DFT results

LDA on r2SCAN+rVV10 geometries run on MFM capacitor at 0 V (ferroelectric: tetragonal P4mm PbTiO3 (001), both electrodes: Rh (001)), TiO2-terminated bottom, PbO-terminated top, 16 cation monolayers, fcc Rh electrodes strained to match the film, abrupt single-domain supercell, polarization pointing toward the top electrode (remark: the same calculation in HSE06 missed its lab check) finished: electron barrier (interface that the polarization points away from) = 0.65 eV, electron barrier (interface that the polarization points toward) = 0.66 eV, hole barrier (interface that the polarization points away from) = 0.98 eV, hole barrier (interface that the polarization points toward) = 0.98 eV
LDA on r2SCAN+rVV10 geometries run on shorted metal-ferroelectric-metal structure of Pca2_1 Hf0.5Zr0.5O2(111) with Ru(0001) as top and bottom electrodes, 6 cation planes thick, ordered alloy, hcp Ru strained to fit the film, abrupt single-domain model, polarization counted from cubic fluorite, with Sn in place of all the outermost cations at its top interface, polarized toward the top interface (remark: the same calculation in HSE06 missed its lab check) finished: electron barrier (interface that the polarization points away from) = 1.52 eV, electron barrier (interface that the polarization points toward) = 1.87 eV, hole barrier (interface that the polarization points away from) = 2.47 eV, hole barrier (interface that the polarization points toward) = 2.13 eV
r2SCAN+rVV10 run on a shorted capacitor of tetragonal (P4mm) BaTiO3 (001) on SrO-ended SrRuO3(001) and under Pt(001), 17 cation planes thick, ending in TiO2, cubic perovskite SrRuO3 and fcc Pt strained to fit the film, abrupt single-domain model, polarized away from the top interface (remark: the same calculation in HSE06 missed its lab check; sensitive to spin; a band edge is near the Fermi level in r2SCAN+rVV10, so carriers may spill into the film) finished: electron barrier (interface that the polarization points away from) = 0.37 eV, electron barrier (interface that the polarization points toward) = 0.17 eV, hole barrier (interface that the polarization points away from) = 1.85 eV, hole barrier (interface that the polarization points toward) = 2.05 eV
RPBE on r2SCAN+rVV10 geometries run on a shorted capacitor of polar (Pca21) Hf0.5Zr0.5O2 (001) between RuAl(110) electrodes, 8 cation planes thick, ordered alloy, CsCl-type RuAl strained to fit the film, abrupt single-domain model, polarization counted from cubic fluorite, with 1/2 O removed for each outermost cation at its top interface, polarized toward the top interface (remark: the same calculation in HSE06 missed its lab check) finished: electron barrier (interface that the polarization points away from) = 1.48 eV, electron barrier (interface that the polarization points toward) = 1.46 eV, hole barrier (interface that the polarization points away from) = 2.69 eV, hole barrier (interface that the polarization points toward) = 2.70 eV
spin-polarized r2SCAN+rVV10 on geometries relaxed without spin run on shorted capacitor of wurtzite Al0.67Sc0.33N (0001) between a platinum (111) bottom electrode and a palladium (111) top electrode, 8 cation planes thick, ordered alloy with zigzag chains of the rarer cation, fcc Pt and fcc Pd strained to fit the film, abrupt single-domain model, polarized toward the top interface (remark: the same calculation in HSE06 missed its lab check) finished: electron barrier (interface that the polarization points away from) = 1.82 eV, electron barrier (interface that the polarization points toward) = 1.78 eV, hole barrier (interface that the polarization points away from) = 1.45 eV, hole barrier (interface that the polarization points toward) = 1.49 eV
PBEsol with a finer k-mesh on r2SCAN+rVV10 geometries run on shorted metal-ferroelectric-metal structure of Pca2_1 HfO2(111) with Ru(0001) as top and bottom electrodes, 6 cation planes thick, hcp Ru strained to fit the film, abrupt single-domain model, polarization counted from cubic fluorite, with 1/2 O removed and 1/2 N added for each outermost cation at its top interface, polarized toward the top interface (remark: the same calculation in HSE06 missed its lab check) finished: electron barrier (interface that the polarization points away from) = 1.75 eV, electron barrier (interface that the polarization points toward) = 1.67 eV, hole barrier (interface that the polarization points away from) = 2.60 eV, hole barrier (interface that the polarization points toward) = 2.69 eV
r2SCAN+rVV10 run on short-circuited TaC(111)/wz-Zn0.67Mg0.33O(0001)/TaC(111) heterostructure with each electrode terminated by its Ta plane, t = 8 cation layers, cation-ordered alloy (minority species in zigzag chains), TaC (B1) strained to lattice-match the film, monodomain state (remark: the same calculation in HSE06 missed its lab check; an interface reacted; a band edge is near the Fermi level in r2SCAN+rVV10, so carriers may spill into the film) finished: electron barrier (interface that the polarization points away from) = 0.03 eV, electron barrier (interface that the polarization points toward) = -0.27 eV, hole barrier (interface that the polarization points away from) = 2.12 eV, hole barrier (interface that the polarization points toward) = 2.42 eV
HSE06 band edges on the r2SCAN+rVV10 line-up run on a shorted capacitor of tetragonal (P4mm) BaTiO3 (001) on SrO-ended SrRuO3(001) and under SrO-ended SrMoO3(001), 17 cation planes thick, ending in TiO2, cubic perovskite SrRuO3 and cubic perovskite SrMoO3 strained to fit the film, abrupt single-domain model, polarized away from the top interface, reached by spontaneous reversal from the opposite polarity (remark: this method missed its lab check; sensitive to the k-mesh; sensitive to spin; a band edge is near the Fermi level in r2SCAN+rVV10, so carriers may spill into the film) finished: electron barrier (interface that the polarization points away from) = 0.76 eV, electron barrier (interface that the polarization points toward) = 0.58 eV, hole barrier (interface that the polarization points away from) = 2.57 eV, hole barrier (interface that the polarization points toward) = 2.75 eV
RPBE on r2SCAN+rVV10 geometries run on shorted FeCAP made of (001)-oriented Pca21 ZrO2 and (111)-oriented, carbon-terminated TaC electrodes, d = 8 cation planes, B1-phase TaC strained to be commensurate with the film, one domain, abrupt junctions, P referred to the cubic fluorite parent phase (remark: the same calculation in HSE06 missed its lab check; an electrode reconstructed) finished: electron barrier (interface that the polarization points toward) = 2.06 eV, hole barrier (interface that the polarization points toward) = 1.94 eV
LDA on r2SCAN+rVV10 geometries run on shorted capacitor of polar (Pca21) Hf0.5Zr0.5O2 (001) on Ti-ended TiN(111) and under Ta(110), 8 cation planes thick, ordered alloy, rock-salt TiN and bcc Ta strained to fit the film, abrupt single-domain model, polarization counted from cubic fluorite, polarized toward the top interface (remark: the same calculation in HSE06 missed its lab check) finished: electron barrier (interface that the polarization points away from) = 0.78 eV, electron barrier (interface that the polarization points toward) = 1.41 eV, hole barrier (interface that the polarization points away from) = 3.22 eV, hole barrier (interface that the polarization points toward) = 2.59 eV
r2SCAN+rVV10 run on a shorted capacitor of wurtzite Al0.67Sc0.33N (0001) between Ru(0001) electrodes, 8 cation planes thick, ordered alloy with zigzag chains of the rarer cation, hcp Ru strained to fit the film, abrupt single-domain model, with 2/3 N added for each outermost cation at its top interface, polarized away from the top interface (remark: the same calculation in HSE06 missed its lab check) finished: electron barrier (interface that the polarization points away from) = 2.42 eV, electron barrier (interface that the polarization points toward) = 1.61 eV, hole barrier (interface that the polarization points away from) = 0.70 eV, hole barrier (interface that the polarization points toward) = 1.51 eV
r2SCAN+rVV10 run on short-circuited TaN(111)/wz-Al0.86Sc0.14N(0001)/TaN(111) heterostructure with each electrode terminated by its Ta plane, 8 cation planes in the film, cation-ordered with zigzag chains of the minority species, lattice mismatch taken up by straining the rock-salt TaN, sharp-interface monodomain model (remark: the same calculation in HSE06 missed its lab check; an electrode reconstructed) finished: electron barrier (interface that the polarization points away from) = 1.78 eV, electron barrier (interface that the polarization points toward) = 1.96 eV, hole barrier (interface that the polarization points away from) = 2.10 eV, hole barrier (interface that the polarization points toward) = 1.92 eV
PBEsol with a finer k-mesh on r2SCAN+rVV10 geometries run on short-circuited capacitor of monoclinic P21/c Hf0.5Zr0.5O2 (001) between N-terminated TiN(111) electrodes, 8 cation planes thick, ordered alloy, clamped to the polar phase's lattice, twofold axis a along the polar phase's long axis, rock-salt TiN strained to fit the film, abrupt single-domain model (remark: the same calculation in HSE06 missed its lab check; an electrode reconstructed) finished: electron barrier (mean of both interfaces) = 1.66 eV, hole barrier (mean of both interfaces) = 2.12 eV
PBEsol with a finer k-mesh on r2SCAN+rVV10 geometries run on shorted capacitor of wurtzite Al0.67Sc0.33N (0001) on Pt(111) and under Hf-ended HfN(111), 8 cation planes thick, ordered alloy with zigzag chains of the rarer cation, fcc Pt and rock-salt HfN strained to fit the film, abrupt single-domain model, polarized away from the top interface (remark: the same calculation in HSE06 missed its lab check) finished: electron barrier (interface that the polarization points away from) = 0.66 eV, electron barrier (interface that the polarization points toward) = 1.92 eV, hole barrier (interface that the polarization points away from) = 2.25 eV, hole barrier (interface that the polarization points toward) = 0.99 eV
RPBE on r2SCAN+rVV10 geometries run on short-circuited CoAl(001)/wz-Zn0.67Mg0.33O(0001)/CoAl(001) heterostructure with each electrode terminated by its Al plane, thickness 8 cation planes, zigzag-chain ordered alloy (minority cation), CsCl-type CoAl electrodes strained to the film's lattice, monodomain (remark: the same calculation in HSE06 missed its lab check; an interface reacted; sensitive to the k-mesh; carriers spilled into the film in r2SCAN+rVV10, so barriers and fields reflect a pinned band edge, not the interface) finished: electron barrier (interface that the polarization points away from) = -0.42 eV, electron barrier (interface that the polarization points toward) = -0.62 eV, hole barrier (interface that the polarization points away from) = 2.25 eV, hole barrier (interface that the polarization points toward) = 2.46 eV
RPBE on r2SCAN+rVV10 geometries run on wurtzite-type Al0.86B0.14N(0001) layer contacted on both sides by grounded WSi2(110) electrodes, 8 cation planes thick, ordered alloy with zigzag chains of the rarer cation, tetragonal WSi2 strained to fit the film, single domain (remark: the same calculation in HSE06 missed its lab check; an interface reacted) finished: electron barrier (interface that the polarization points away from) = 2.66 eV, electron barrier (interface that the polarization points toward) = 2.20 eV, hole barrier (interface that the polarization points away from) = 1.84 eV, hole barrier (interface that the polarization points toward) = 2.29 eV